DFT results

Q: What does r2SCAN give for a sheet of ScGeBiTe4 (+3% biaxial strain in its plane) (remark: doubtful)?
A: The E_vac − E_CBM is 5.20 eV.

Task: estimate the evGW@r²SCAN result for InNbO4 (space group P2/c).
Answer: computed min. direct gap 5.553 eV and median optical excitation energy 9.602 eV

Q: What does HSE06 give for AuCu2Pd6Sn3 (space group Pmmm, no. 47) (-0.75% equibiaxial strain in (010))?
A: The DOS near EF (about ±0.4 eV) is 0.362 states/eV per atom, the strain energy per atom is 0.900 meV atom⁻¹ and the average in-plane stress (tensile positive) is -0.999 GPa.

Task: estimate the mBJ result for AgAlNaS4Tl (space group I-4, no. 82).
Answer: average electron effective mass 0.56 m0

Task: estimate the N12 result for C2H4N2NiO4 (space group P2_1/c, no. 14) (remark: not the ground state; doubtful).
Answer: average electron effective mass 8.22 m0

Q: What does PET-OMat-S (machine-learned potential) give for Mn6ZnSnN2 (space group P4/mmm) (+1% uniaxial strain along [100])?
A: The volume per atom is 11.7 Å3/atom.

Q: What does PBEsol give for Bi2CN2O2 (space group P-3m1, no. 164)?
A: The mass density is 7.515 g/cc, the mean nearest-neighbour distance is 1.842 angstrom, the a-axis lattice constant is 3.897 angstrom, the cell parameter along the c axis is 8.233 angstrom and the average of the 7 shortest interatomic distances from the Bi site is 2.470 angstrom.

Q: What does HISS give for NiPtTe10 (space group C2/m, no. 12) (+2% equibiaxial strain in (001))?
A: The computed E_gap is 0.00 eV.

Task: estimate the mBEEF result for LiIr2AuO6 (space group R3).
Answer: computed E_gap 0.00 eV

Task: estimate the r2SCAN result for BiLi3O4 (space group I-42m, no. 121).
Answer: average electron effective mass 0.53 m0

Task: estimate the PBEsol result for B3N4Sc (space group P-43m, no. 215).
Answer: VRH Poisson's ratio 0.382, longitudinal sound speed in the polycrystalline material 10.08 km/s, polycrystalline transverse sound velocity 4.413 km/s and θD^el 751.2 K

Task: estimate the PBEsol result for YScPt2 (space group P4/mmm).
Answer: frequency of the lowest Γ-point optical mode (negative values denote imaginary frequencies) 69.56 cm^-1